BaPd₂SbBi(010) surface (space group Pmm2), 7.3-Å-thick slab | DFT-PBE | work function φ: 3.68 eV
Ga₄N₃P (space group P3m1), Sn substituting for P, substituted fraction x = 1/4 | DFT-r2SCAN (remark: doubtful: it includes the strain energy of another functional's geometry) | substitution energy E_sub: 2.63 eV
NiWO4 (space group P2/c), (001) surface, 5.0 Å film | SevenNet-0 (machine-learned potential) | specific surface energy: 1.00 J m-2
Ga₃AsSb₂ (space group P3m1) | DFT-PBEsol | length of lattice vector a: 4.228 angstrom | cell length c: 10.35 angstrom | theoretical density: 5.466 g/cm3 | mean nearest-neighbour (NN) spacing: 2.553 angstrom | shortest interatomic distance: 2.467 angstrom
Nb₂MoN₃ (space group P6̄m2), C substituting for N (next to 3 Mo and 3 Nb), substituted fraction x = 1/12 | DFT-PBEsol | length of lattice vector a: 2.915 angstrom | cell length c: 8.498 angstrom | mean dopant–neighbour distance over the 6 closest atoms: 2.194 angstrom | relative variation of the volume per atom: 0.238 %
TiSiC₂ (space group P3m1), neutral vacant C site (site 8 of 8), 48-site supercell, all Δμ = 0 relative to the elemental phases | PET-OMat-S (machine-learned potential) | defect formation energy: 0.82 eV
Al₃Sb₂As (space group P3m1), Hg substituting for Al (next to 1 As and 3 Sb), substituted fraction x = 1/12 | r²SCAN+rVV10 | theoretical largest energy gap near the Fermi level: 0.331 eV | theoretical energy of the lowest unoccupied state relative to the highest occupied state: 0.000 eV
β-zirconium nitride chloride, neutral Cl self-interstitial, 24 atoms per supercell | PBE+D3(BJ) | theoretical energy of the lowest unoccupied state relative to the highest occupied state: 0.000 eV
InGaP₂(100) surface (space group Pmn2₁), 8.0-Å-thick slab | DFT-PBEsol | mean nearest-neighbour (NN) spacing: 2.383 angstrom | film thickness measured between the outermost atomic centers: 6.628 angstrom | shortest interatomic distance: 2.320 angstrom
TiTaC₂ (space group P4/mmm) | DFT-r2SCAN | mean atomic volume: 10.7 A^3/atom
HfSiO4 (space group P-421m) | DFT-HSE06 | theoretical smallest direct gap: 4.869 eV
CuInSTe (space group R3m), Pt substituting for Cu, substituted fraction x = 1/7 | DFT-PBEsol | substitution energy E_sub: 0.51 eV
VMoN2 (space group P-6m2), (11-20) surface, 8.5 Å film | DFT (LDA) (remark: doubtful: it includes the strain energy of another functional's geometry) | specific surface energy: 3.13 J m-2
Hf₃Zr₂C₅ (space group R3̄m) | PET-MAD-S 1.6 (machine-learned potential) | elastic tensor component C44: 179.1 GPa | isotropic Poisson ratio (VRH): 0.190
In₄GaSb₃As₂ (space group Cm) | DFT-r2SCAN | theoretical density: 5.563 g/cm3 | mean nearest-neighbour (NN) spacing: 2.654 angstrom | length of lattice vector a: 23.16 angstrom | cell length b: 4.446 angstrom | cell length c: 6.286 angstrom | lattice parameter β (conventional cell): 105.7 degrees
WNb₃ (space group Pmmm), Ta substituting for Nb (site 2 of 3), -0.8% (100) biaxial strain ({110} of the parent cubic lattice), 1 out of 24 replaced | WC | D(E) averaged from about 0.4 eV below to about 0.4 eV above EF: 0.974 states/eV per atom
WMoSi₄ (space group Imma) | DFT-PBEsol | D(E) averaged from about 0.4 eV below to about 0.4 eV above EF: 0.120 states/eV per atom
Zr2Ga (space group I4/mcm), (100) surface, 13.2 Å film | DFT-r2SCAN (remark: doubtful: it includes the strain energy of another functional's geometry) | specific surface energy: 2.21 J m-2
CoAs₂ (cobalt diarsenide) (space group P1̄), neutral As-on-Co antisite, Co-rich limit, 36-atom supercell | revPBE (remark: doubtful: it includes the strain energy of another functional's geometry) | defect formation energy: 4.20 eV
MgCd4O5 (space group Cm) | DFT-PBEsol | formation energy: -1.34 eV atom⁻¹
Cs₂AgSbCl₆ (cesium silver antimony chloride) (space group I4/mmm) | DFT-PBEsol | length of lattice vector a: 7.470 angstrom | cell length c: 10.57 angstrom
zinc-blende GaSb (space group F-43m), (110) surface, 12.8 Å film | DFT-PBE (remark: doubtful: it includes the strain energy of another functional's geometry) | specific surface energy: 0.43 J m-2
InGaAs₂(112̄0) surface (space group P3m1), 8.4-Å-thick slab | DFT-PBE | mean nearest-neighbour (NN) spacing: 2.517 angstrom | film thickness measured between the outermost atomic centers: 7.051 angstrom | shortest interatomic distance: 2.444 angstrom
InGaSe₂ (space group R3m), two-dimensional crystal, 1 layer thick | HSE06@PBE (remark: doubtful) | electron affinity: 3.96 eV
Sr₂TiSnO₆ (space group P4/mmm) | DFT-PBE | mean atomic volume: 13.1 A^3/atom
HfTa₂Si₆(001) surface (space group C222), 13.3-Å-thick slab | DFT-PBEsol | D(E) averaged from about 0.2 eV below to about 0.2 eV above EF: 0.443 states/eV per atom
CdSiCl6 (space group R3), sheet, 1 layer | rev-vdW-DF2 | cleaving energy: 0.19 J m-2
GeS (germanium monosulfide), neutral S-on-Ge antisite in a sheet, 32 atoms per supercell | DFT-PBEsol | theoretical largest energy gap near the Fermi level: 1.403 eV | theoretical energy of the lowest unoccupied state relative to the highest occupied state: 1.403 eV
Ba2SnO4, (001) film, about 13 Å thick | DFT-PBEsol | length of lattice vector a: 4.163 angstrom | mean nearest-neighbour (NN) spacing: 2.257 angstrom | out-of-plane distance between the outermost atoms: 10.75 angstrom
Pt (platinum) (space group Fm3̄m), substitutional Ga atom, substituted fraction x = 1/27 | DFT-PBE | length of lattice vector a: 3.962 angstrom | mean dopant–neighbour distance over the 12 closest atoms: 2.773 angstrom | relative variation of the volume per atom: -0.293 %
CuPt-ordered GaAlAs2 (space group R3m), (11-20) surface, 6.1 Å film | DFT-r2SCAN | specific surface energy: 0.84 J m-2
SiGe3N4O2 (space group P1) | DFT-HSE06 | theoretical E_gap: 4.89 eV